First-principles data

## Ba4CaAl5Sn (space group P-6m2)
PBEsol results
remark: doubtful
DOS within ~0.4 eV of E$_{F}$: 0.390 states/eV per atom

## D022 niobium trialuminide, Cu substitutional on Al (Cu$_\text{Al}$) (site 2 of 2), on 1 of 27 sublattice sites
HSE12 results
DOS within ~0.4 eV of E$_{F}$: 0.199 states/eV per atom

## Ba2Zn4AlSn3 (space group P-4m2)
PBEsol results
DOS within ~0.4 eV of E$_{F}$: 0.296 states/eV per atom

## AlB2-type niobium diboride (space group P6/mmm), Pt substitutional on Nb (Pt$_\text{Nb}$), on 1 of 8 sublattice sites
vdW-DF-C09 results
DOS within ~0.4 eV of E$_{F}$: 0.310 states/eV per atom

## Nb$_{4}$WC$_{2}$N$_{3}$ (space group P-6m2), Mo substitutional on W (Mo$_\text{W}$), on 1 of 4 sublattice sites
PBEsol results
DOS within ~0.4 eV of E$_{F}$: 0.344 states/eV per atom

## diamond cubic tin, substitutional Na (Na$_\text{Sn}$), on 1 of 32 sublattice sites
HSE12s results
DOS within ~0.4 eV of E$_{F}$: 0.201 states/eV per atom

## CaTi$_{2}$O$_{4}$ (space group Cmcm), Mn substitutional on Ti (Mn$_\text{Ti}$), on 1 of 12 sublattice sites
PBEsol results
DOS within ~0.4 eV of E$_{F}$: 0.398 states/eV per atom
spin polarization near the Fermi level: -9.75 %
net spin magnetisation per cell: 3.255 μB
maximum local spin moment: 3.827 μB

## Ti$_{2}$NbSi$_{2}$ (space group P4/mbm)
r2SCAN-L results
DOS within ~0.4 eV of E$_{F}$: 0.517 states/eV per atom

## VPtSe3Te, I_Se (site 3 of 3) in a sheet, doped with 16.7% iodine
PBEsol+SOC results
DOS within ~0.4 eV of E$_{F}$: 0.486 states/eV per atom
net spin magnetisation per cell: 1.922 μB
maximum local spin moment: 1.137 μB
maximum magnitude of the site-projected orbital moment: 0.019 μB

## tungsten dioxide (space group Fddd)
WC results
DOS within ~0.4 eV of E$_{F}$: 0.290 states/eV per atom

## Nb$_{5}$Ni$_{4}$P$_{4}$ (space group P-1), Co substitutional on Ni (Co$_\text{Ni}$), on 1 of 8 sublattice sites
PBEsol results
DOS within ~0.4 eV of E$_{F}$: 0.543 states/eV per atom

## ditantalum nitride (space group P-31m), vanadium substitutional on Ta, on 1 of 18 sublattice sites
PBEsol results
DOS within ~0.4 eV of E$_{F}$: 0.393 states/eV per atom

## Au$_{2}$Ag (space group I4/mmm)
HSE06 results
remark: doubtful
DOS within ~0.4 eV of E$_{F}$: 0.244 states/eV per atom

## In$_{6}$GaN$_{2}$As$_{5}$ (space group Cm), Sn substitutional on In (Sn$_\text{In}$) (site 2 of 6), on 1 of 18 sublattice sites
r²SCAN results
DOS within ~0.4 eV of E$_{F}$: 0.081 states/eV per atom

## NbWMo$_{14}$ (space group P4/mmm), neutral vacant Mo site (Va$_\text{Mo}$) (site 4 of 5), 32 atoms/cell
PBEsol results
DOS within ~0.4 eV of E$_{F}$: 0.618 states/eV per atom

## pyrochlore La$_{2}$Ir$_{2}$O$_{7}$, N substitutional on O (N$_\text{O}$) (next to 4 La), on 1 of 28 sublattice sites
r²SCAN results
DOS within ~0.4 eV of E$_{F}$: 0.408 states/eV per atom

## Ta$_{3}$W$_{2}$Mo$_{2}$P$_{7}$ (space group P3m1)
PBEsol results
DOS within ~0.4 eV of E$_{F}$: 0.350 states/eV per atom

## Nb$_{3}$W$_{4}$ (space group R3), neutral vacant W site (Va$_\text{W}$) (site 2 of 2), 35 atoms/cell
PBEsol results
DOS within ~0.4 eV of E$_{F}$: 0.692 states/eV per atom

## Fe$_{3}$Co$_{2}$PtNi$_{6}$ (space group P3m1)
MN15-L results
DOS within ~0.4 eV of E$_{F}$: 0.983 states/eV per atom
spin polarization near the Fermi level: -74.27 %
maximum local spin moment: 3.103 μB

## Y$_{3}$TaPt$_{12}$ (space group P4/mmm)
r2SCAN+SOC results
DOS within ~0.4 eV of E$_{F}$: 0.465 states/eV per atom

## Pt3Si (space group C2/m), Ir substituting for Pt (site 2 of 3), 1 in 24
r²SCAN results
DOS within ~0.4 eV of E$_{F}$: 0.351 states/eV per atom

## ZrNbW4 (space group F-43m), Hf substituting for W, 1 in 16
OFR2 results
DOS within ~0.4 eV of E$_{F}$: 0.496 states/eV per atom

## SrPtGa6 (space group P4/mmm), neutral Pt-on-Ga antisite (5-fold site), 32-atom cell
r²SCAN results
DOS within ~0.4 eV of E$_{F}$: 0.313 states/eV per atom

## CaPt$_{3}$PdB (space group P6/mmm)
PBEsol results
DOS within ~0.4 eV of E$_{F}$: 0.441 states/eV per atom

## Ba6RhSb2 (space group P31m), neutral Rh-on-Sb antisite, 27-atom cell
PBEsol results
DOS within ~0.4 eV of E$_{F}$: 0.805 states/eV per atom

## Pt$_{2}$CuAl (space group P4/mmm), Hg substitutional on Al (Hg$_\text{Al}$), on 1 of 8 sublattice sites
PBEsol results
DOS within ~0.4 eV of E$_{F}$: 0.241 states/eV per atom

## Zr$_{6}$BI$_{12}$ (space group R-3), Hf substitutional on Zr (Hf$_\text{Zr}$), on 1 of 12 sublattice sites
r²SCAN results
remark: doubtful: the average over energy may be far from the value at the Fermi level itself, and can even change the other way
DOS within ~0.4 eV of E$_{F}$: 0.169 states/eV per atom

## La$_{3}$BiSe$_{2}$ (space group P-3m1), I substitutional on Se (I$_\text{Se}$), on 1 of 8 sublattice sites
rVV10 results
DOS within ~0.4 eV of E$_{F}$: 0.569 states/eV per atom

## Ca2Pd4SnSi3 (space group P-4m2), Ga substituting for Si (5-fold site), 1 in 12
HSE06 results
DOS within ~0.4 eV of E$_{F}$: 0.379 states/eV per atom

## NiCu7 (space group P2/m), neutral Ni vacancy, 32-atom cell
PBEsol results
DOS within ~0.4 eV of E$_{F}$: 0.424 states/eV per atom

## IrNi$_{2}$AgO$_{6}$ (space group R3), Co substitutional on Ni (Co$_\text{Ni}$) (3-fold site), 25% Co-doped
r²SCAN results
remark: doubtful
DOS within ~0.4 eV of E$_{F}$: 0.606 states/eV per atom
spin polarization near the Fermi level: 0.72 %
net spin magnetisation per cell: 5.683 μB
maximum local spin moment: 2.385 μB

## Sc$_{6}$As$_{2}$P$_{3}$S (space group P-1)
HSEsol results
DOS within ~0.4 eV of E$_{F}$: 0.160 states/eV per atom